Simulation summary

According to r2SCAN meta-GGA, HfWCSi [R3m] (+2% uniaxial strain along [1-100]) has a density of states within about 0.2 eV of the Fermi level of 0.290 states/eV per atom and a mean Fermi velocity of 3.980 10⁵ m/s.
At the DFT-LDA level, Ba2PdWO6 [Fm-3m] shows a density of states within about 0.2 eV of the Fermi level of 0.313 states/eV per atom.
According to DFT (PBEsol), AuGa₃ [Amm2, #38] has a density of states within about 0.2 eV of the Fermi level of 0.354 states/eV per atom and a mean Fermi velocity of 10.47 10⁵ m/s.
According to DFT (PBEsol), WMo3 [Pmma] (+1.2% uniaxial strain along [001]) has a density of states within about 0.2 eV of the Fermi level of 0.583 states/eV per atom, an energy relative to the unstrained cell of 1.944 meV/atom and a uniaxial stress, positive in tension of 3.819 GPa.
According to DFT (PBEsol), NdPd₂As₂ [I4/mmm, #139] has a density of states within about 0.2 eV of the Fermi level of 3.490 states/eV per atom, a spin polarisation near the Fermi level of 89.23 % and a largest spin moment on one atom of 3.337 μB.
At the DFT (PBE) level, TaVCN [Pmm2] (at 4 GPa) shows a density of states within about 0.2 eV of the Fermi level of 0.714 states/eV per atom and a mean Fermi velocity of 2.708 10⁵ m/s.
At the DFT (PBE) level, W₃Pt₂Si₄ [C2/m, #12] shows a density of states within about 0.2 eV of the Fermi level of 0.489 states/eV per atom.
At the LDA (VWN) level, Sc₂InP₃ [P-6m2, #187] (under 5 GPa) shows a density of states within about 0.2 eV of the Fermi level of 0.205 states/eV per atom.